Calculated properties

| formula | symmetry | system | method | remark | result |
|---|---|---|---|---|---|
| gas-phase reaction GeH3(NHMe) → GeH3 + NHMe | - | - | PBE0-D3(BJ) | not checked against measurements | bond dissociation enthalpy at 298 K 307.0 kJ/mol; reaction entropy at 298 K and 1 bar 160 J/(mol K) |
| Σ5 (210)[001] symmetric tilt grain boundary in rock-salt TaC | - | - | DFT (PBEsol) | not checked against measurements | grain boundary energy 2.170 J/m² |
| the reaction Ti(CH3)F3* + H* → TiF3* + CH4* on Al-terminated γ-TiAl(110) | - | - | harmonic transition-state theory on r²SCAN+rVV10//rev-vdW-DF2 | the same calculation in rev-vdW-DF2 missed its lab check on barriers; the energy of spin polarization is rev-vdW-DF2's; a much lower path may exist; the slab's lower magnetic state isn't used | log10 of the backward rate constant in s⁻¹ (300 °C, per site at unit coverages) 4.6 |
| supported Ir2 cluster on SiO₂(101) in the α-cristobalite phase (NH₂ density 4.9 nm⁻²) | - | non-reacted adsorption configuration | r²SCAN+rVV10 | this method missed its lab check; may include a change of the surface itself; rests on an intact structure that is metastable against reacting with the surface; the surface is metastable, as it has a lower form | energy of the heaped or upright form less the flat-lying form 0.32 eV |
| a-Al₂O₃ with F coverage of 7.2 nm⁻² | - | In atom (in C2H6In; bonded to 2 C, and to 2 F of the surface) of reacted InMe3 (split into C2H6In (on F) and CH3 (on Al)), θ = 0.90 nm⁻² | r²SCAN ΔSCF on r²SCAN+rVV10 geometries | not checked against measurements; one small patch, and a learned potential made the glass; the surface is metastable, as it has a lower form; other products may be lower | core-level In 3d5/2 binding-energy shift (relative to In bonded to 3 C in gaseous InMe3) 1.92 eV; initial-state part of the In 3d5/2 shift (relative to In bonded to 3 C in gaseous InMe3) 2.48 eV; final-state (screening) part of the In 3d5/2 shift (relative to In bonded to 3 C in gaseous InMe3) -0.56 eV |
| isolated neutral Be–C diatomic system | - | lowest-energy spin-unrestricted solution found | scalar-relativistic r²SCAN | - | expectation value of S² (1.2 Å apart) 2.01; expectation value of S² (1.3 Å apart) 6.00; expectation value of S² (1.4 Å apart) 6.00 |
| zinc-blende AlP | F-43m | Ge on P's site, charge -1, no free-carrier scattering, 1e20 defects/cm³ | HSE06 (partly with r²SCAN force constants) + T-matrix and Boltzmann transport | the same calculation in r2SCAN missed its lab check on dopants that give free carriers; the defect's scattering is probably a little low | lattice thermal conductivity at 300 K (with only the defect's force-constant change) 88.0 W/(m K) |
| elementary step cyclo[CH₂CH₂CH₂CH₂CH]* ⟶ cyclo[CH₂CH₂CH₂CHCH]* + H* on the Si-terminated (111) facet of TiSi₂ in the C54 structure | - | - | harmonic transition-state theory on RPBE//rev-vdW-DF2 | - | log10 of the forward rate constant in s⁻¹ (200 °C) 0.8; log10 of the forward rate constant in s⁻¹ (300 °C) 2.9; log10 of the forward rate constant in s⁻¹ (400 °C) 4.5; log10 of the backward rate constant in s⁻¹ (300 °C, per site at unit coverages) 8.6 |